crystal	case	method	remark	result
coherent epitaxial Ru film on Mg(0001)	3 ML film	r2SCAN+rVV10	-	work function 4.35 eV; shortest distance from the first layer to substrate Mg 2.74 Å; magnitude of the top layer's Hirshfeld spin moment per atom 1.75 μB; top layer's d-band centre relative to the Fermi level -1.43 eV
adsorbed Bi cluster of size n = 4 on Ru(0001)	lowest-energy isomer identified, without surface reaction	DFT-PBEsol	the same calculation in r2SCAN+rVV10 missed its lab check; a larger cell may hold a lower, longer shape	binding energy per atom against isolated adatoms (positive if bound) 0.06 eV; energy to detach one atom as an isolated adatom 0.02 eV; binding energy per atom against free atoms (positive if bound) 4.63 eV; energy to split into adsorbed clusters of 2 and 2 atoms 0.02 eV
H-passivated Si(001)-(2×1) with rebonded SB step edges	reaction BCl3(g) + H* → BCl2* + HCl(g) (exchange with a surface group; the two bonds swap partners) at a surface Si atom that is rebonded to a step, 4.73 nm² supercell	HSE06-D3(BJ)//r2SCAN+rVV10	not checked against measurements	adsorption energy before reaction (negative if bound) -0.40 eV; reaction energy (from the separated reactants to the separated products) 0.54 eV; reaction energy (from the separated reactants to the adsorbed products, before desorption) 0.26 eV; desorption energy of the gaseous product 0.28 eV
gas-phase reaction In(NEt2)3 → In(NHEt)(NEt2)2 + C2H4	-	ωB97M(2)//PBE0-D3(BJ)	not checked against measurements	reaction enthalpy at 298 K 78.1 kJ/mol